Within r²SCAN, ordered NaSe₀.₅S₀.₅ (space group P6̄m2, hexagonal) is found to have a mean Na Bader volume of 9.7 Å³, a mean Se Bader volume of 39.6 Å³ and a mean S Bader volume of 35.5 Å³. Within r²SCAN+rVV10, KAlSb4 (space group Pnma) is found to have an electron effective mass along b of 0.088 mₑ, a m_e* along a of 0.13 mₑ and an electron effective mass along [001] of 3.5 mₑ.